{"compound": "IGZO", "space_group": "R3m", "system": "substitutional Sc impurity at the In site, ordered model, charge q = 0, n_def = 1×10²⁰ cm⁻³", "method": "r2SCAN + T-matrix and Boltzmann transport", "remark": "this method missed its lab check; the real, disordered material conducts heat much less well", "average phonon-defect relaxation rate 1/τ at 0.5 THz, mass mismatch only [ns⁻¹]": 0.0056, "average phonon-defect relaxation rate 1/τ at 1 THz, mass mismatch only [ns⁻¹]": 0.082, "average phonon-defect relaxation rate 1/τ at 1.5 THz, mass mismatch only [ns⁻¹]": 0.42, "average phonon-defect relaxation rate 1/τ at 2 THz, mass mismatch only [ns⁻¹]": 0.99, "average phonon-defect relaxation rate 1/τ at 3 THz, mass mismatch only [ns⁻¹]": 11, "average phonon-defect relaxation rate 1/τ at 4 THz, mass mismatch only [ns⁻¹]": 18}
{"compound": "3C-SiC", "space_group": "F-43m", "system": "Mn on Si's site, charge +1, 2 unpaired electrons, no free-carrier scattering, 1e20 defects/cm³", "method": "PBEsol (partly with r2SCAN force constants) + T-matrix and Boltzmann transport", "remark": "the same calculation in r2SCAN missed its lab check on dopants that give free carriers; leaves out scattering by the defect's spin or reorientation; from a small supercell, whose images affect the defect strongly", "average phonon-defect relaxation rate 1/τ at 2 THz, mass mismatch only [ns⁻¹]": 0.076, "average phonon-defect relaxation rate 1/τ at 3 THz, mass mismatch only [ns⁻¹]": 0.46, "average phonon-defect relaxation rate 1/τ at 4 THz, mass mismatch only [ns⁻¹]": 2.0, "average phonon-defect relaxation rate 1/τ at 6 THz, mass mismatch only [ns⁻¹]": 27, "average phonon-defect relaxation rate 1/τ at 8 THz, mass mismatch only [ns⁻¹]": 81, "average phonon-defect relaxation rate 1/τ at 12 THz, mass mismatch only [ns⁻¹]": 37}
{"compound": "beta-Ga2O3", "space_group": "C2/m", "system": "Pt on Ga's site, octahedral Ga site, charge +1, no free-carrier scattering, 1e20 defects/cm³", "method": "r2SCAN + T-matrix and Boltzmann transport", "remark": "this method missed its lab check on dopants that give free carriers", "average phonon-defect relaxation rate 1/τ at 1.5 THz, mass mismatch only [ns⁻¹]": 2.2, "average phonon-defect relaxation rate 1/τ at 2 THz, mass mismatch only [ns⁻¹]": 13, "average phonon-defect relaxation rate 1/τ at 3 THz, mass mismatch only [ns⁻¹]": 93, "average phonon-defect relaxation rate 1/τ at 4 THz, mass mismatch only [ns⁻¹]": 53, "average phonon-defect relaxation rate 1/τ at 6 THz, mass mismatch only [ns⁻¹]": 27}
{"compound": "sapphire (aluminum(III) oxide)", "system": "substitutional Sn impurity at the Al site, -1 charge state, 1 × 10²⁰ defects per cm³, excluding phonon scattering by free carriers", "method": "HSE06 (partly with r2SCAN force constants) + T-matrix and Boltzmann transport", "remark": "the same calculation in r2SCAN missed its lab check on dopants that give free carriers", "average phonon-defect relaxation rate 1/τ at 2 THz, mass mismatch only [ns⁻¹]": 1.2, "average phonon-defect relaxation rate 1/τ at 3 THz, mass mismatch only [ns⁻¹]": 11, "average phonon-defect relaxation rate 1/τ at 4 THz, mass mismatch only [ns⁻¹]": 99, "average phonon-defect relaxation rate 1/τ at 6 THz, mass mismatch only [ns⁻¹]": 140, "average phonon-defect relaxation rate 1/τ at 8 THz, mass mismatch only [ns⁻¹]": 76, "average phonon-defect relaxation rate 1/τ at 12 THz, mass mismatch only [ns⁻¹]": 41}
{"compound": "zinc-blende GeSi", "space_group": "F-43m", "system": "Au on Si's site, ordered model, charge -1, no free-carrier scattering, 1e20 defects/cm³", "method": "r2SCAN + T-matrix and Boltzmann transport", "remark": "this method missed its lab check on dopants that give free carriers; rough, as its electronic state depends on the k-points; the real, disordered material conducts heat much less well; sensitive to a small gap between the defect's levels", "average phonon-defect relaxation rate 1/τ at 0.5 THz, mass mismatch only [ns⁻¹]": 0.057, "average phonon-defect relaxation rate 1/τ at 1 THz, mass mismatch only [ns⁻¹]": 1.3, "average phonon-defect relaxation rate 1/τ at 1.5 THz, mass mismatch only [ns⁻¹]": 14, "average phonon-defect relaxation rate 1/τ at 2 THz, mass mismatch only [ns⁻¹]": 190, "average phonon-defect relaxation rate 1/τ at 3 THz, mass mismatch only [ns⁻¹]": 55, "average phonon-defect relaxation rate 1/τ at 4 THz, mass mismatch only [ns⁻¹]": 38}
{"compound": "monoclinic HfO2", "space_group": "P21/c", "system": "Ta on Hf's site, charge +1, no free-carrier scattering, 1e20 defects/cm³", "method": "PBEsol (partly with r2SCAN force constants) + T-matrix and Boltzmann transport", "remark": "the same calculation in r2SCAN missed its lab check on dopants that give free carriers; the change in the bonds probably reaches beyond the atoms calculated; the host's anharmonic force constants fit less well than usual", "average phonon-defect relaxation rate 1/τ at 1.5 THz, mass mismatch only [ns⁻¹]": 0.00027, "average phonon-defect relaxation rate 1/τ at 2 THz, mass mismatch only [ns⁻¹]": 0.0011, "average phonon-defect relaxation rate 1/τ at 3 THz, mass mismatch only [ns⁻¹]": 0.0092, "average phonon-defect relaxation rate 1/τ at 4 THz, mass mismatch only [ns⁻¹]": 0.027, "average phonon-defect relaxation rate 1/τ at 6 THz, mass mismatch only [ns⁻¹]": 0.034, "average phonon-defect relaxation rate 1/τ at 8 THz, mass mismatch only [ns⁻¹]": 0.0073}
{"compound": "aluminium nitride", "system": "substitutional Li impurity at the Al site, defect conc. 1E20/cm³, zero charge, 2 unpaired e⁻", "method": "PBEsol (partly with r2SCAN force constants) + T-matrix and Boltzmann transport", "remark": "the same calculation in r2SCAN missed its lab check; leaves out scattering by the defect's spin or reorientation; the change in the bonds probably reaches beyond the atoms calculated; rough, as its electronic state depends on the k-points; sensitive to a small gap between the defect's levels", "average phonon-defect relaxation rate 1/τ at 2 THz, mass mismatch only [ns⁻¹]": 0.069, "average phonon-defect relaxation rate 1/τ at 3 THz, mass mismatch only [ns⁻¹]": 0.33, "average phonon-defect relaxation rate 1/τ at 4 THz, mass mismatch only [ns⁻¹]": 1.0, "average phonon-defect relaxation rate 1/τ at 6 THz, mass mismatch only [ns⁻¹]": 5.0, "average phonon-defect relaxation rate 1/τ at 8 THz, mass mismatch only [ns⁻¹]": 26, "average phonon-defect relaxation rate 1/τ at 12 THz, mass mismatch only [ns⁻¹]": 92}
{"compound": "diamond (carbon)", "system": "Ag on a lattice site, defect conc. 1E20/cm³, zero charge, 3 unpaired e⁻", "method": "r2SCAN + T-matrix and Boltzmann transport", "remark": "this method missed its lab check; leaves out scattering by the defect's spin or reorientation", "average phonon-defect relaxation rate 1/τ at 4 THz, mass mismatch only [ns⁻¹]": 4.7, "average phonon-defect relaxation rate 1/τ at 6 THz, mass mismatch only [ns⁻¹]": 68, "average phonon-defect relaxation rate 1/τ at 8 THz, mass mismatch only [ns⁻¹]": 880, "average phonon-defect relaxation rate 1/τ at 12 THz, mass mismatch only [ns⁻¹]": 120, "average phonon-defect relaxation rate 1/τ at 16 THz, mass mismatch only [ns⁻¹]": 62, "average phonon-defect relaxation rate 1/τ at 24 THz, mass mismatch only [ns⁻¹]": 76}
{"compound": "indium monophosphide", "system": "substitutional Sn impurity at the P site, -1 charge state, 1 × 10²⁰ defects per cm³, excluding phonon scattering by free carriers", "method": "PBEsol (partly with r2SCAN force constants) + T-matrix and Boltzmann transport", "remark": "the same calculation in r2SCAN missed its lab check on dopants that give free carriers", "average phonon-defect relaxation rate 1/τ at 0.5 THz, mass mismatch only [ns⁻¹]": 0.037, "average phonon-defect relaxation rate 1/τ at 1 THz, mass mismatch only [ns⁻¹]": 1.1, "average phonon-defect relaxation rate 1/τ at 1.5 THz, mass mismatch only [ns⁻¹]": 19, "average phonon-defect relaxation rate 1/τ at 2 THz, mass mismatch only [ns⁻¹]": 11, "average phonon-defect relaxation rate 1/τ at 3 THz, mass mismatch only [ns⁻¹]": 1.9}
{"compound": "cubic boron monoarsenide", "system": "substitutional Zn impurity at the B site, -1 charge state, 1 × 10²⁰ defects per cm³, excluding phonon scattering by free carriers", "method": "PBEsol (partly with r2SCAN force constants) + T-matrix and Boltzmann transport", "remark": "the same calculation in r2SCAN missed its lab check on dopants that give free carriers", "average phonon-defect relaxation rate 1/τ at 1.5 THz, mass mismatch only [ns⁻¹]": 0.15, "average phonon-defect relaxation rate 1/τ at 2 THz, mass mismatch only [ns⁻¹]": 0.55, "average phonon-defect relaxation rate 1/τ at 3 THz, mass mismatch only [ns⁻¹]": 5.0, "average phonon-defect relaxation rate 1/τ at 4 THz, mass mismatch only [ns⁻¹]": 34, "average phonon-defect relaxation rate 1/τ at 6 THz, mass mismatch only [ns⁻¹]": 16, "average phonon-defect relaxation rate 1/τ at 8 THz, mass mismatch only [ns⁻¹]": 8.8}
{"compound": "bixbyite diindium trioxide", "space_group": "Ia-3", "system": "substitutional Ga impurity at the In site, In site with S6 symmetry, neutral charge state, defect concentration 1 × 10²⁰ cm⁻³", "method": "PBEsol (partly with r2SCAN force constants) + T-matrix and Boltzmann transport", "remark": "the same calculation in r2SCAN missed its lab check", "average phonon-defect relaxation rate 1/τ at 0.5 THz, mass mismatch only [ns⁻¹]": 0.0026, "average phonon-defect relaxation rate 1/τ at 1 THz, mass mismatch only [ns⁻¹]": 0.041, "average phonon-defect relaxation rate 1/τ at 1.5 THz, mass mismatch only [ns⁻¹]": 0.21, "average phonon-defect relaxation rate 1/τ at 2 THz, mass mismatch only [ns⁻¹]": 0.76, "average phonon-defect relaxation rate 1/τ at 3 THz, mass mismatch only [ns⁻¹]": 8.2, "average phonon-defect relaxation rate 1/τ at 4 THz, mass mismatch only [ns⁻¹]": 16}